First-principles data

With r2SCAN, we obtain for the (131) face of orthorhombic V₅B₆ (space group Cmmm) a surface energy per unit area of 3.21 J m⁻².